{"compound": "diamond-cubic germanium", "space_group": "Fd-3m", "system": "substitutional tin atom complexed with interstitial lithium (Sn_Ge–Li_i), at the experimental lattice parameters, charge state +1", "method": "DFT-r2SCAN", "remark": "such values missed their lab check; one k-point can split like atoms by about 0.3 eV", "initial-state EB(defective) − EB(pristine) for Ge 2p, averaged over 2 atoms 2.2 Å from the defect center [eV]": 0.23, "initial-state EB(defective) − EB(pristine) for Ge 2p, averaged over 4 atoms 3.2 Å from the defect center [eV]": 0.31, "Ge 2p BE(defective) − BE(pristine), initial state only, 2-atom mean for the lower-valued of 2 kinds of site at 3.6 Å from the defect centre [eV]": 0.06, "initial-state ΔEB(Ge 2p) w.r.t. perfect crystal (avg. of 2 atoms at r = 3.6 Å from defect center, higher-valued of 2 site types at this r) [eV]": 0.37, "initial-state Ge 2p core-level shift ΔEB with respect to the perfect crystal for the atom at 4.3 Å from the defect centre [eV]": 0.32, "initial-state EB(defective) − EB(pristine) for Ge 2p, averaged over 3 atoms 5.1 Å from the defect center [eV]": 0.14}
{"compound": "zinc-blende Si0.5Ge0.5", "system": "iridium incorporated on the silicon sublattice (Ir_Si), ordered alloy, charge state -1", "method": "DFT-r2SCAN", "remark": "such values missed their lab check; metastable, as the same atoms form a lower defect; the ground state's spin is unsure; one k-point can split like atoms by about 0.3 eV", "initial-state Ge 2p core-level binding-energy shift relative to the perfect crystal (single atom 2.4 Å from the defect center, lower value of the 2 inequivalent sites at that distance) [eV]": -1.05, "initial-state ΔEB(Ge 2p) w.r.t. perfect crystal (avg. of 3 atoms at r = 2.4 Å from defect center, higher-valued of 2 site types at this r) [eV]": -0.46}
{"compound": "rutile germanium oxide", "system": "gallium incorporated on the germanium sublattice complexed with antimony incorporated on the germanium sublattice (Ga_Ge–Sb_Ge), in the q = 0 charge state", "method": "DFT-r2SCAN", "remark": "such values missed their lab check", "initial-state Ge 2p core-level shift ΔEB with respect to the perfect crystal for the atom at 4.3 Å from the defect centre [eV]": -0.26, "initial-state Ge 2p core-level shift ΔEB with respect to the perfect crystal for the atom at 4.4 Å from the defect centre [eV]": 0.18}